Computed values

Co1 Cu2 In3 [P4mm], at a pressure of 1.5 GPa; PBE; V/N 17.9 Å^3/atom
Zn2SnGeN4 [Pc]; HSE06@PBE; computed VBM–CBM gap 2.08 eV
molybdenum monocarbide [P6₃/mmc], using the MoN cell parameters; vdW-DF (remark: doubtful: the average over energy may be far from the value at the Fermi level itself, and can even change the other way); N(E) within ~0.4 eV of E_F 0.353 states/eV per atom
aluminium oxide [R3̄]; PBEsol; VRH shear modulus G 130.6 GPa; VRH-averaged elastic modulus E 321.0 GPa; ΔE (vs. C2/m phase) 36.28 meV/atom; Poisson's ratio (Hill) 0.229; isotropic aggregate V_P 9.953 km s⁻¹ [experimental value: Al2O3 (R-3c): shear modulus 159 GPa (ceramic, 99.9% alumina, ivory grade), Poisson's ratio 0.26 (FP alumina fiber); Al2O3 (phase not stated): Young's modulus 380 GPa (fibre), longitudinal speed of sound 10822 m/s (ceramic)]